Task: estimate the PBEsol result for CdGeCS (space group Pmm2) (on the lattice of ZnGeCS) (remark: without LO-TO splitting).
Answer: highest-frequency Γ mode without LO–TO splitting 821 cm^-1

Q: What does LDA give for Zn5MgO6 (space group Cm) (-0.8% biaxial strain in the (001) plane)?
A: The volume is 11.5 Å3/atom.

Q: What does MACE-MPA-0 (machine-learned potential) give for Pt2Ni2SiGe3 (space group Pm)?
A: The ΔHf is -0.43 eV per atom.

Q: What does PBEsol give for Al3Ga5N8 (space group Cm) (-0.75% uniaxial strain along [001])?
A: The calculated band-gap energy is 2.69 eV.

Task: estimate the MS2 result for Pt2Mo-type Ni2V (-1% biaxial strain in the (100) plane).
Answer: mean magnitude of the group velocity on the Fermi surface 3.411 10⁵ m/s

Q: What does PET-MAD-S 1.6 (machine-learned potential) give for GaAlAsSb (space group R3m) (+1.5% biaxial strain in the (0001) plane)?
A: The volume is 26.4 Å3/atom.

Task: estimate the rSCAN result for B1 ZrC (+2.4% biaxial strain in the (110) plane, other dimensions held).
Answer: DOS within ~0.2 eV of EF 0.137 states/eV per atom

Task: estimate the WC result for L11 PdPt (space group R-3m) (remark: doubtful).
Answer: DOS within ~0.4 eV of EF 1.524 states/eV per atom

Task: estimate the PBE result for Zn2CdMgO4 (space group Amm2).
Answer: distance from cadmium to the furthest atom in its first coordination sphere 2.253 Å

Task: estimate the optB88-vdW result for Ni2AsSb (space group P-6m2) (at 6 GPa).
Answer: volume 15.9 Å3/atom

Task: estimate the PBEsol result for VNbO5 (space group Cm) (-3.6% biaxial strain in the (001) plane).
Answer: electron effective mass m* 1.68 m_e

Task: estimate the MACE-MPA-0 (machine-learned potential) result for Mg6SeTe5 (space group Cmmm) (+0.8% biaxial strain in the (001) plane).
Answer: volume 26.1 Å3/atom

Q: What does r2SCAN give for NbTaO4 (space group P21/c) (-1% biaxial strain in the (010) plane)?
A: The volume is 11.7 Å3/atom.

Task: estimate the HSE06 result for CaSe (space group Fm-3m) (on the lattice of PbSe).
Answer: calculated band-gap energy 3.22 eV
In the lab, unstrained CaSe (NaCl structure, Fm-3m) shows a band gap of 3.85 eV (2 K, indirect, X-Gamma).

Task: estimate the PBE result for CoSrOS (space group Pmmm) (at 2 GPa).
Answer: distance from sulfur to the furthest atom in its first coordination sphere 2.247 Å and dilatation ΔV/V -2.928 %

Task: estimate the LDA result for xenotime-type ScPO4 (remark: doubtful).
Answer: electron effective mass m* 2.38 m_e

Task: estimate the PBE result for vacancy-ordered double perovskite SnK2Br6 (space group Fm-3m).
Answer: cell length a 10.85 Å, crystal density 3.513 g/cm3, average nearest-neighbor distance ⟨dNN⟩ 2.910 Å and minimum distance from Sn to any other atom 2.645 Å
When SnK2Br6 (Fm-3m) is measured, a = 10.5 Å (J1_1 (K2PtCl6 type), diffraction). When SnK2Br6 (phase not stated) is measured, the density is 3.78 g/cm³.

Q: What does optB86b-vdW give for AlTi (space group P-6m2) (remark: without LO-TO splitting)?
A: The highest-frequency Γ mode without LO–TO splitting is 340 cm^-1.

Task: estimate the MACE-MPA-0 (machine-learned potential) result for Mn2LaNaO6 (space group P4/mmm) (-0.8% uniaxial strain along [110]) (remark: not the ground state).
Answer: volume 11.4 Å3/atom

Q: What does GFN1-xTB (tight binding) give for GaAlP2 (space group P-4m2) (-1% biaxial strain in the (001) plane)?
A: The ΔE vs. the undeformed cell is 1.430 meV/atom and the average in-plane stress (tensile positive) is -1.078 GPa.

Task: estimate the rev-vdW-DF2 result for ZnSn2O3 (space group P4/nmm).
Answer: volume 17.3 Å3/atom

Task: estimate the MACE-MPA-0 (machine-learned potential) result for AlInO3 (space group Pm-3m).
Answer: volume 10.4 Å3/atom

Task: estimate the PBE+D4 result for AgAuMg6 (space group P4/mmm) (P4/mmm order with 33% unlike pairs).
Answer: DOS within ~0.4 eV of EF 0.306 states/eV per atom

Task: estimate the r2SCAN result for TiZr2GeO8 (space group Cm) (-3.6% biaxial strain in the (010) plane).
Answer: distance from zirconium to the furthest atom in its first coordination sphere 2.200 Å and out-of-plane strain normal to (010) 3.050 %

Task: estimate the PBE result for BeTe3 (space group P-421m).
Answer: volume 31.8 Å3/atom

Task: estimate the PET-OMat-S (machine-learned potential) result for CoMnSeTe (space group P3m1) (+1% uniaxial strain along [0001]).
Answer: ΔE vs. the undeformed cell 0.327 meV/atom and σ (uniaxial, tension positive) 0.567 GPa

Task: estimate the WC result for Sr3MgNb2O9 (space group P-3m1) (+1% uniaxial strain along [11-20]).
Answer: electron effective mass m* 0.67 m_e

Q: What does PBEsol give for Sn2CuAg5 (space group Pm) (+1% uniaxial strain along [100])?
A: The DOS within ~0.2 eV of EF is 0.272 states/eV per atom, the ΔE vs. the undeformed cell is 0.466 meV/atom and the σ (uniaxial, tension positive) is 0.822 GPa.

Task: estimate the PBEsol result for perovskite MnRbF3 (remark: doubtful).
Answer: hole effective mass (harmonic mean over directions) 2.913 m_e

Task: estimate the PBEsol result for Rh3V (space group Pm-3m).
Answer: DOS within ~0.2 eV of EF 0.602 states/eV per atom and mean magnitude of the group velocity on the Fermi surface 4.776 10⁵ m/s

Q: What does r2SCAN give for Zn5SSe2Te2 (space group Imm2)?
A: The volume is 24.3 Å3/atom.

Task: estimate the rev-vdW-DF2 result for W4S7Se (space group P3m1) (-1% uniaxial strain along [11-20]).
Answer: average Poisson strain 0.182 %